DFT results

We ran hybrid DFT (HSE06) on InCo4O8 in F-43m (remark: doubtful: the run may have ended in a false, metastable or unconverged electronic or spin state) and found that its calculated band-gap energy is 0.00 eV.
We ran DFT (LDA) on NbTaLi6O8 in Pm (remark: doubtful: it includes the strain energy of another functional's geometry) and found that its formation energy from the elements is -2.70 eV per atom.
We ran DFT (LDA) on the (11-20) surface of wurtzite manganese telluride in P6_3mc (6.6 Å thick film) (remark: not the ground state) and found that its net magnetization is 2.44 Bohr magnetons per atom.
When the (0 1 0) surface of double perovskite NbLuSr2O6 (5.8 Å thick film) is calculated with HISS, the calculated band-gap energy is 4.93 eV.